C11b molybdenum disilicide | r2SCAN+rVV10 | ratio of the second-greatest to the greatest of the three principal plasma energies 0.82 | share of sunlight that a flat surface absorbs 56 % | transmittance of daylight through a film 10 nm thick 27 % | plasmonic quality −ε1/ε2 at 633 nm 0.00 | reflectance at 633 nm 44 % | contrast of the reflectance between polarisations at 633 nm 9 points
Nd2Pd2Ag (P4/mbm) | DFT (r2SCAN) | ratio of the second-greatest to the greatest of the three principal plasma energies 0.92 | share of sunlight that a flat surface absorbs 42 % | transmittance of daylight through a film 10 nm thick 33 % | plasmonic quality −ε1/ε2 at 633 nm 0.10 | reflectance at 633 nm 51 % | contrast of the reflectance between polarisations at 633 nm 3 points
Mn3Fe2Si3 (P63/mcm) | DFT (r2SCAN) | ratio of the second-greatest to the greatest of the three principal plasma energies 0.60 | share of sunlight that a flat surface absorbs 46 % | transmittance of daylight through a film 200 nm thick 0.00 % | plasmonic quality −ε1/ε2 at 555 nm 0.00 | reflectance at 555 nm 51 % | contrast of the reflectance between polarisations at 555 nm 2 points
Mn4GaAl5 (#12) | DFT (r2SCAN) | ratio of the second-greatest to the greatest of the three principal plasma energies 1 | share of sunlight that a flat surface absorbs 44 % | transmittance of daylight through a film 200 nm thick 0.00 % | plasmonic quality −ε1/ε2 at 555 nm 0.03 | reflectance at 555 nm 50 % | contrast of the reflectance between polarisations at 555 nm 2 points
WMo3 (#225) | DFT (r2SCAN) | ratio of the second-greatest to the greatest of the three principal plasma energies 1 | share of sunlight that a flat surface absorbs 35 % | transmittance of daylight through a film 200 nm thick 0.00 % | plasmonic quality −ε1/ε2 at 555 nm 0.00 | reflectance at 555 nm 56 % | contrast of the reflectance between polarisations at 555 nm 0 points
Hf4PdCu (#123) | DFT (r2SCAN) | ratio of the second-greatest to the greatest of the three principal plasma energies 1 | share of sunlight that a flat surface absorbs 42 % | transmittance of daylight through a film 10 nm thick 20 % | plasmonic quality −ε1/ε2 at 633 nm 0.00 | reflectance at 633 nm 53 % | contrast of the reflectance between polarisations at 633 nm 5 points
DyCuGa3 (I-4m2) | DFT (r2SCAN) | ratio of the second-greatest to the greatest of the three principal plasma energies 1 | share of sunlight that a flat surface absorbs 43 % | transmittance of daylight through a film 10 nm thick 22 % | plasmonic quality −ε1/ε2 at 300 nm 0.31 | reflectance at 300 nm 54 % | contrast of the reflectance between polarisations at 300 nm 4 points
fluorite-type cobalt disilicide (#225) | DFT (r2SCAN) | ratio of the second-greatest to the greatest of the three principal plasma energies 1 | share of sunlight that a flat surface absorbs 42 % | transmittance of daylight through a film 10 nm thick 60 % | plasmonic quality −ε1/ε2 at 633 nm 0.00 | reflectance at 633 nm 24 % | contrast of the reflectance between polarisations at 633 nm 0 points
Ca7Tl2AlO2 (#38) | DFT (r2SCAN) | ratio of the second-greatest to the greatest of the three principal plasma energies 0.97 | share of sunlight that a flat surface absorbs 57 % | plasmonic quality −ε1/ε2 at 1550 nm 0.00 | reflectance at 1550 nm 34 % | contrast of the reflectance between polarisations at 1550 nm 9 points
YMg12 (I4/mmm) | DFT (r2SCAN) | ratio of the second-greatest to the greatest of the three principal plasma energies 0.74 | share of sunlight that a flat surface absorbs 21 % | transmittance of daylight through a film 10 nm thick 18 % | plasmonic quality −ε1/ε2 at 633 nm 1.23 | reflectance at 633 nm 80 % | contrast of the reflectance between polarisations at 633 nm 2 points
Y2NiZn (P21/m) | DFT (r2SCAN) | ratio of the second-greatest to the greatest of the three principal plasma energies 0.96 | share of sunlight that a flat surface absorbs 39 % | transmittance of daylight through a film 10 nm thick 29 % | plasmonic quality −ε1/ε2 at 633 nm 0.29 | reflectance at 633 nm 56 % | contrast of the reflectance between polarisations at 633 nm 17 points
Al8Se (#139) | DFT (r2SCAN) | ratio of the second-greatest to the greatest of the three principal plasma energies 1 | share of sunlight that a flat surface absorbs 10 % | transmittance of daylight through a film 200 nm thick 0.00 % | plasmonic quality −ε1/ε2 at 555 nm 2.73 | reflectance at 555 nm 91 % | contrast of the reflectance between polarisations at 555 nm 2 points
Ni9SiSb2 (#123) | DFT (r2SCAN) | ratio of the second-greatest to the greatest of the three principal plasma energies 1 | share of sunlight that a flat surface absorbs 39 % | transmittance of daylight through a film 10 nm thick 25.3 % | plasmonic quality −ε1/ε2 at 555 nm 0.52 | reflectance at 555 nm 62 % | contrast of the reflectance between polarisations at 555 nm 1 points
monoclinic palladium diselenide | r2SCAN+rVV10 (remark: only rough, in a semimetal) | ratio of the second-greatest to the greatest of the three principal plasma energies 0.69
Y4BiTe3 (#139) | r2SCAN+D4 | ratio of the second-greatest to the greatest of the three principal plasma energies 1 | share of sunlight that a flat surface absorbs 52 %
PrAlSi (I41md) | DFT (r2SCAN) (remark: only rough, in a semimetal) | ratio of the second-greatest to the greatest of the three principal plasma energies 1
hP12-tungsten diboride | DFT (r2SCAN) | ratio of the second-greatest to the greatest of the three principal plasma energies 0.77 | share of sunlight that a flat surface absorbs 39 % | transmittance of daylight through a film 10 nm thick 33 % | plasmonic quality −ε1/ε2 at 633 nm 0.38 | reflectance at 633 nm 54 % | contrast of the reflectance between polarisations at 633 nm 29 points
Zr4N3 (#12) | DFT (r2SCAN) | ratio of the second-greatest to the greatest of the three principal plasma energies 0.99 | share of sunlight that a flat surface absorbs 40 % | transmittance of daylight through a film 10 nm thick 19 % | plasmonic quality −ε1/ε2 at 633 nm 0.00 | reflectance at 633 nm 58 % | contrast of the reflectance between polarisations at 633 nm 2 points
Bi3AsTe2 (#15) | r2SCAN+rVV10 | ratio of the second-greatest to the greatest of the three principal plasma energies 0.69 | share of sunlight that a flat surface absorbs 19 % | transmittance of daylight through a film 200 nm thick 0.00 % | plasmonic quality −ε1/ε2 at 555 nm 1.69 | reflectance at 555 nm 83 % | contrast of the reflectance between polarisations at 555 nm 4 points
Ni3CuBe2 (#123) | r2SCAN+rVV10 | ratio of the second-greatest to the greatest of the three principal plasma energies 0.98 | share of sunlight that a flat surface absorbs 34 % | transmittance of daylight through a film 10 nm thick 25 % | plasmonic quality −ε1/ε2 at 633 nm 0.49 | reflectance at 633 nm 65 % | contrast of the reflectance between polarisations at 633 nm 9 points
Y2Ge3 (#71) | DFT (r2SCAN) | ratio of the second-greatest to the greatest of the three principal plasma energies 0.64 | share of sunlight that a flat surface absorbs 44 % | transmittance of daylight through a film 10 nm thick 20.1 % | plasmonic quality −ε1/ε2 at 555 nm 0.00 | reflectance at 555 nm 55 % | contrast of the reflectance between polarisations at 555 nm 21 points
Sc6Ni2Si (#71) | DFT (r2SCAN) | ratio of the second-greatest to the greatest of the three principal plasma energies 0.99 | share of sunlight that a flat surface absorbs 44 % | transmittance of daylight through a film 10 nm thick 27 % | plasmonic quality −ε1/ε2 at 633 nm 0.04 | reflectance at 633 nm 52 % | contrast of the reflectance between polarisations at 633 nm 10 points
TmZnSn2 (#129) | DFT (r2SCAN) | ratio of the second-greatest to the greatest of the three principal plasma energies 1 | share of sunlight that a flat surface absorbs 38 % | transmittance of daylight through a film 10 nm thick 16 % | plasmonic quality −ε1/ε2 at 800 nm 0.00 | reflectance at 800 nm 52 % | contrast of the reflectance between polarisations at 800 nm 1 points
Ti3Tc2Sn (#123) | DFT (r2SCAN) | ratio of the second-greatest to the greatest of the three principal plasma energies 1 | share of sunlight that a flat surface absorbs 42 % | transmittance of daylight through a film 200 nm thick 0.00 % | plasmonic quality −ε1/ε2 at 555 nm 0.00 | reflectance at 555 nm 59 % | contrast of the reflectance between polarisations at 555 nm 1 points